1. ordered Ba0.5Sr0.25Ca0.25(110) surface (P4mm, tetragonal), 13.5 Å thin film: WC surface energy per unit area 0.6 J/m²
2. ordered Na0.8Li0.2I(100) surface (Immm, orthorhombic), 8.9 Å thin film: WC (remark: doubtful: it includes the strain energy of another functional's geometry) surface energy per unit area 0.2 J/m²
3. Co5Ni(10-10) surface (P-62m, hexagonal), 14.8 Å thin film: DFT-HSE06 (remark: doubtful: it includes the strain energy of another functional's geometry) surface energy per unit area 0.8 J/m²
4. Sr2ZnO3(001) surface (C2/c, monoclinic), 17.7 Å thin film: r2SCAN+D3(BJ)-ATM surface energy per unit area 1.2 J/m²